monoclinic GaIn₃P₂Sb₂ (Pm)
functional: WC
remark: doubtful: it includes the strain energy of another functional's geometry
formation energy: -0.1 eV/atom